WC gives orthorhombic ordered AlP0.75As0.25 (Amm2) a calculated energy band gap of 1.2 eV.

LAK predicts that cubic lead hafnium oxide (Pm-3m) (remark: without LO-TO splitting) has a highest phonon wavenumber at q = 0 (without LO–TO splitting) of 552 cm-1.

GGA-PBEsol gives hexagonal zinc monoselenide (P6422) an electron band mass of 0.07 m_0. Experiment gives ZnSe (F-43m) an electron mass of 0.147 m_e (single crystal, polaron mass, two-photon magnetoabsorption).

MACE-MPA-0 (machine-learned potential) predicts that β-lithium beryllium silicate has a formation energy per atom of -2.8 eV per atom.